formula; space group; system; functional; result
ilmenite-type CaSnO₃; -; -; RPBE; conduction-band effective mass 0.40 m_e
monoclinic MgZn₅O₆; Cm; +1.6% (001) biaxial strain; DFT (PBE); volume per atom 13 Å³/atom